{"formula": "gas-phase electron-impact dissociative ionization e + VOF2 → VOF⁺ + F + 2e", "xc": "B2GP-PLYP-D3(BJ)//ωB97X-D3(BJ)", "remark": "not checked against measurements", "thermochemical threshold energy at 0 K [eV]": 14.30}
{"formula": "dissociative electron attachment to gas-phase AsCl2(SH) yielding AsCl(SH)⁻ + Cl", "xc": "ωB97M-V//ωB97X-D3(BJ)", "remark": "not checked against measurements", "thermochemical threshold energy at 0 K [eV]": 1.30}
{"formula": "gas-phase dissociative electron attachment e⁻ + SiF2(NEtMe) → SiF(NEtMe)⁻ + F", "xc": "ωB97M-V//ωB97X-D3(BJ)", "remark": "not checked against measurements", "thermochemical threshold energy at 0 K [eV]": 4.69}
{"formula": "the gas-phase dissociative ionization e⁻ + Zn(CH2tBu)Cl → ZnCl + CH2tBu⁺ (rearranged) + 2 e⁻", "xc": "ωB97M-V//ωB97X-D3(BJ)", "remark": "not checked against measurements", "thermochemical threshold energy at 0 K [eV]": 9.48}
{"formula": "gas-phase ion-pair formation e⁻ + ZnEt2(SMe2) → ZnEt(SMe2)⁺ + C2H5⁻ + e⁻", "xc": "PBE0-D3(BJ)//ωB97X-D3(BJ)", "remark": "not checked against measurements", "thermochemical threshold energy at 0 K [eV]": 8.06}
{"formula": "the gas-phase dissociative electron attachment e⁻ + ReOF3 → ReOF2⁻ + F", "xc": "ωB97M-V//ωB97X-D3(BJ)", "remark": "not checked against measurements; a ground state's spin is unsure", "thermochemical threshold energy at 0 K [eV]": 2.36}
{"formula": "gas-phase dissociative electron attachment e⁻ + MoMeF3 → MoF3 + CH3⁻", "xc": "B2GP-PLYP-D3(BJ)//ωB97X-D3(BJ)", "remark": "not checked against measurements", "thermochemical threshold energy at 0 K [eV]": 2.31}
{"formula": "electron-impact fragmentation of Co(CO)(NO)(PF3) gas into the positive ion Co(CO)(NO)⁺ and the negative ion PF3⁻", "xc": "ωB97M-V//ωB97X-D3(BJ)", "remark": "not checked against measurements; spin-contaminated", "thermochemical threshold energy at 0 K [eV]": 8.70}
{"formula": "electron-impact ion-pair formation from gas-phase SeH(SH) giving Se(SH)⁺ and H⁻", "xc": "PBE0-D3(BJ)//ωB97X-D3(BJ)", "remark": "not checked against measurements; a ground state's spin is unsure", "thermochemical threshold energy at 0 K [eV]": 11.22}
{"formula": "dissociative (e,2e) reaction of gas-phase MoF5(NH2) leading to neutral MoF4(NH2) and the F⁺ ion", "xc": "r2SCAN-D4//ωB97X-D3(BJ)", "remark": "not checked against measurements", "thermochemical threshold energy at 0 K [eV]": 21.15}
{"formula": "the gas-phase ion-pair formation e⁻ + HfCl4(py) → HfCl4⁻ + pyridine⁺ + e⁻", "case": "py: pyridine", "xc": "B2GP-PLYP-D3(BJ)//ωB97X-D3(BJ)", "remark": "not checked against measurements", "thermochemical threshold energy at 0 K [eV]": 9.17}
{"formula": "gas-phase dissociative electron attachment e⁻ + Ru(allyl)(CO)2 → Ru(CO)2 + allyl⁻", "xc": "PBE0-D3(BJ)//ωB97X-D3(BJ)", "remark": "not checked against measurements", "thermochemical threshold energy at 0 K [eV]": 2.74}
{"formula": "gas-phase dissociative electron attachment e⁻ + SnCl3(NMe2) → SnCl3 + NMe2⁻", "xc": "r2SCAN-D4//ωB97X-D3(BJ)", "remark": "not checked against measurements", "thermochemical threshold energy at 0 K [eV]": 1.77}
{"formula": "gas-phase DEA channel Cr(OH)2 + e⁻ → Cr(OH) + OH⁻", "xc": "CCSD(T)//ωB97X-D3(BJ)", "remark": "not checked against measurements", "thermochemical threshold energy at 0 K [eV]": 2.53}
{"formula": "gas-phase electron-impact dissociative ionization Sn(allyl) + e⁻ → allyl⁺ + Sn + 2e⁻", "xc": "CCSD(T)//ωB97X-D3(BJ)", "remark": "not checked against measurements; an atom's spin-orbit lowering may be too small", "thermochemical threshold energy at 0 K [eV]": 10.13}
{"formula": "the gas-phase dissociative ionization e⁻ + GeHEt3 → GeHEt2 + C2H5⁺ + 2 e⁻", "xc": "r2SCAN-D4//ωB97X-D3(BJ)", "remark": "not checked against measurements", "thermochemical threshold energy at 0 K [eV]": 11.22}
{"formula": "gas-phase electron-impact dissociative ionization e + CuCl(CO) → Cu(CO)⁺ + Cl + 2e", "xc": "CCSD(T)//ωB97X-D3(BJ)", "remark": "not checked against measurements", "thermochemical threshold energy at 0 K [eV]": 11.67}
{"formula": "gas-phase DEA channel GeCl(OH)3 + e⁻ → GeCl(OH)2 + OH⁻", "xc": "PBE0-D3(BJ)//ωB97X-D3(BJ)", "remark": "not checked against measurements", "thermochemical threshold energy at 0 K [eV]": 2.59}
{"formula": "dissociative electron capture by gaseous SiFClBrI to give SiClBrI + F⁻", "xc": "r2SCAN-D4//ωB97X-D3(BJ)", "remark": "not checked against measurements", "thermochemical threshold energy at 0 K [eV]": 2.92}
{"formula": "the gas-phase ion-pair formation e⁻ + Si2H6 → Si2H5⁺ + H⁻ + e⁻", "xc": "B2GP-PLYP-D3(BJ)//ωB97X-D3(BJ)", "remark": "not checked against measurements", "thermochemical threshold energy at 0 K [eV]": 10.73}
{"formula": "gas-phase dissociative ionization e⁻ + Ru(acac)(CO) → Ru(acac) + CO⁺ + 2 e⁻", "case": "acac: acetylacetonato", "xc": "r2SCAN-D4//ωB97X-D3(BJ)", "remark": "not checked against measurements; a ground state's spin is unsure", "thermochemical threshold energy at 0 K [eV]": 16.74}
{"formula": "e + Co(CO)(NO)(PH3) → NO + Co(CO)(PH3)+ + 2e (dissociative ionization, gas phase)", "xc": "CCSD(T)//ωB97X-D3(BJ)", "remark": "not checked against measurements; a large triples correction", "thermochemical threshold energy at 0 K [eV]": 8.23}
{"formula": "gas-phase dissociative electron attachment e⁻ + ZnH(NEt2) → Zn(NEt2) + H⁻", "xc": "B2GP-PLYP-D3(BJ)//ωB97X-D3(BJ)", "remark": "not checked against measurements", "thermochemical threshold energy at 0 K [eV]": 2.92}
{"formula": "the gas-phase dissociative electron attachment e⁻ + Zn(OSiMe3) → Zn + OSiMe3⁻", "xc": "ωB97M-V//ωB97X-D3(BJ)", "remark": "not checked against measurements", "thermochemical threshold energy at 0 K [eV]": -0.96}